DFT results

Within DFT (PBEsol), TiPtNi$_{2}$ (space group Cmcm) (remark: doubtful) is found to have a room-temperature resistivity of 24 uOhm cm.